First-principles data

AsNbO$_{4}$ in Pna2$_{1}$ (+1.6% uniaxial strain parallel to [001]) was studied in PBEsol, where its calculated bandgap energy equals 2.7 eV.
Within r2SCAN+rVV10, HfSnS2Se2 in Pm (+2% uniaxial strain along [001]) is found to have a calculated bandgap energy of 0.0 eV.
Within PBE, a sheet of FeCrO4 is found to have a calculated bandgap energy of 0.0 eV.
Within PBEsol, YSc$_{6}$InN$_{8}$ in C2/m (-1.5% isotropic strain within the (001) plane) is found to have a calculated bandgap energy of 0.2 eV.